Formula	Symmetry	System	Theory	Remark	Result
alpha-ZrW2O8	-	p-type transport	r2SCAN with spin–orbit coupling	The holes are so heavy that they may hop rather than move in bands, which the calculation assumes	largest ratio of power factor to scattering time at 300 K 9.2 ×10¹⁰ W/(m K² s); largest ratio of power factor to scattering time at 600 K 8.7 ×10¹⁰ W/(m K² s); largest ratio of power factor to scattering time at 900 K 7.5 ×10¹⁰ W/(m K² s)
ordered HgSn0.5Si0.5P2	I-4	-	r²SCAN	-	vibrational contribution to the free energy at 50 K 40 meV atom⁻¹; vibrational contribution to the free energy at 100 K 35 meV atom⁻¹; vibrational contribution to the free energy at 200 K 15 meV atom⁻¹; vibrational contribution to the free energy at 298 K -14 meV atom⁻¹; vibrational contribution to the free energy at 600 K -144 meV atom⁻¹; vibrational contribution to the free energy at 1000 K -375 meV atom⁻¹
fergusonite NdNbO4	-	p-type transport	HSE	-	Seebeck coefficient α for a doping density of 1e+18/cm³ at 900 K 814 uV/K; Seebeck coefficient α for a doping density of 1e+19/cm³ at 900 K 616 uV/K; Seebeck coefficient α for a doping density of 1e+20/cm³ at 900 K 418 uV/K; Seebeck coefficient α for a doping density of 1e+21/cm³ at 900 K 227 uV/K
ThSe3	P21/m	temperature: 600 K	r2SCAN+rVV10	-	median speed of the phonons responsible for heat conduction along the easiest heat-flow direction 1.3 km s⁻¹; τ_median of heat carriers along the axis of largest κ 9.1 ps